First-principles data

At the r²SCAN ΔSCF on r²SCAN+rVV10 geometries level, a Hf atom (in C8H25HfN4; bonded to 4 N, and to O of the surface) of reacted Hf(NMe2)4 (turned into C8H25HfN4 (with H from the slab, on O)) on Si0.5Ge0.5(100), with OH on each dimer's Si and H on its Ge, on alternate sides of the row (coverage 0.82 per nm²) (remark: not checked against measurements; one random arrangement of the alloy; other products may be lower; less sure for a transition metal in a compound) shows a Hf 4f7/2 chemical shift ΔEB relative to Hf with 4 N nearest neighbours in Hf(NMe2)4 vapour of -0.41 eV, an initial-state component of the Hf 4f7/2 CLS relative to Hf bonded to 4 N in gaseous TDMAH of 0.66 eV and a final-state effect on the Hf 4f7/2 core-level binding-energy shift relative to Hf bonded to 4 N in gas-phase tetrakis(dimethylamido)hafnium (TDMAH) of -1.07 eV.
According to LAK on r²SCAN+rVV10 geometries, Zr-doped 2H-WSe₂ (P63/mmc) with 4.17% of W sites substituted (6.7×10²⁰ cm⁻³) (layered bulk, neutral dopants in a periodic supercell, undoped r2SCAN+rVV10 lattice parameters, without SOC) (remark: not checked against measurements) has a shift with doping of the lowest-lying state of the split conduction band minimum (CBM) of -0.014 eV, a lowest-sublevel spectral weight of the split conduction band minimum (CBM) of 36 %, a shift of the second-lowest split CBM level upon doping of 0.050 eV, an unfolding weight of the second CBM sublevel in order of increasing energy of 31 %, a shift ΔE of the third-lowest CBM-derived level upon doping of 0.118 eV and a spectral weight of the third-lowest split conduction-band-edge level of 28 %.
According to DD-PBE0 on HSE06 geometries, a phosphorus atom occupying a silicon lattice site paired with an aluminum atom occupying a silicon lattice site (P_Si–Al_Si) in zircon-type HfSiO₄ (charge state +1, total spin 1/2, point group approx. Cs) has a combined contribution of all aluminum atoms to the net spin magnetisation of -0.01 electrons, a combined contribution of all hafnium atoms to the net spin magnetisation of -0.02 electrons, a combined contribution of all oxygen atoms to the net spin magnetisation of 1.02 electrons, a combined contribution of all phosphorus atoms to the net spin magnetisation of 0.00 electrons and a combined contribution of all silicon atoms to the net spin magnetisation of 0.00 electrons.
According to r²SCAN+rVV10, a shorted Hf₀.₅Zr₀.₅O₂ FeCAP (Pca21 phase, (001) orientation) with RuAl(110) on both sides (8 cation planes thick, ordered alloy, CsCl-type RuAl strained to fit the film, abrupt single-domain model, polarization counted from cubic fluorite, with 1/2 O added for each outermost cation at its top interface, polarized toward the top interface, planes counted from the interface that the polarization points away from) (remark: not checked against measurements) has an average Bader charge of the cations in cation plane 1 of 2.49 e, an average Bader charge of the cations in cation plane 2 of 2.67 e, an average Bader charge of the cations in cation plane 3 of 2.67 e, an average Bader charge of the cations in cation plane 4 of 2.67 e, an average Bader charge of the cations in cation plane 5 of 2.67 e and an average Bader charge of the cations in cation plane 6 of 2.67 e.